{"formula": "Li2TaNbO6", "sg": "Amm2", "case": "+1% biaxial strain in the (001) plane", "xc": "DFT-PBEsol", "lowest optical phonon at the zone centre (negative if imaginary) [cm⁻¹]": 71.61, "mean lattice thermal conductivity at 300 K [W/(m K)]": 4.449, "mean lattice thermal conductivity at 300 K with a single isotope of each element [W/(m K)]": 4.487}
{"formula": "NbRhNi", "sg": "#107", "xc": "OFR2", "volume [Å³/atom]": 14.0}
{"formula": "NbCo₂Cu", "sg": "#225", "xc": "DFT (LDA)", "density of states within about 0.2 eV of the Fermi level [states/eV per atom]": 0.362, "mean Fermi velocity [10⁵ m/s]": 3.618}
{"formula": "K₂Ba₂BiSb", "sg": "#115", "xc": "PET-MAD-S 1.6 (machine-learned potential)", "lowest optical phonon at the zone centre (negative if imaginary) [cm⁻¹]": 30.24}